First-principles data

formula  system  theory  remark  bond length Mo-H [Å]  shortest bond length Mo-Mo [Å]  longest bond length Mo-Mo [Å]  bond length Mo-C (to the adsorbate) [Å]
bare Mo(110)  surface Mo atom (bonded to H and 10 Mo, and to C of the adsorbate; level with the adsorbate-free surface's top heavy atom; one of 2 alike) beside reacted EtI (split into C2H5 (on Mo) and I (on Mo)), coverage 0.89 per nm²  r2SCAN+rVV10  other products may be lower  2.15  2.65  3.16  2.33